Calculated properties

- K$_{3}$WO$_{3}$(PO$_{4}$) [C2/m, No. 12]: DFT (r2SCAN) highest Γ-point phonon frequency without LO–TO splitting 1147 cm⁻¹, dominant Raman peak position (120–400 cm⁻¹ window) 363 cm⁻¹, Raman scattering efficiency of the strongest peak in the 120–400 cm⁻¹ range 21.6 10⁻⁹ per cm and steradian, total Raman dS/dΩ (non-LO modes, 120–400 cm⁻¹) 101.1 10⁻⁹ per cm and steradian, area of the dominant Raman band in the 120–400 cm⁻¹ window normalised to the whole-spectrum area 7 %
- BaMg2Cu4Ge2 [P4/mmm]: DFT (PBEsol) magnetic moment 0.00 μB/atom
- BaCaPt [Pnma, No. 62]: DFT (r2SCAN) mass density 6.71 g cm⁻³, ΔE vs. competing phases 31 meV/atom, cohesive energy of the solid 4.00 eV atom⁻¹, D(E$_{F}$) 0.32 per eV per atom
- tetratitanium heptoxide [C2/m, No. 12]: r2SCAN+rVV10, for the best-conducting or the mean polarisation lowest plasmon energy for the electric field along the most conductive direction or averaged over directions 2.22 eV
- NaBa$_{2}$BrO$_{6}$ [Fm-3m, No. 225]: DFT (r2SCAN) mass density 5.73 g cm⁻³, ΔE vs. competing phases 61 meV/atom, cohesive energy of the solid 3.91 eV atom⁻¹
- Tc$_{3}$Sb$_{7}$ [Im-3m, No. 229]: DFT (r2SCAN) volume 21.4 Å^3/atom
- KTh$_{2}$V$_{3}$O$_{12}$ [C2/c, No. 15]: DFT (r2SCAN) magnetic moment 0.00 μB/atom
- double perovskite Sr$_{2}$LuBiO$_{6}$: DFT (r2SCAN) magnetic moment 0.00 μB/atom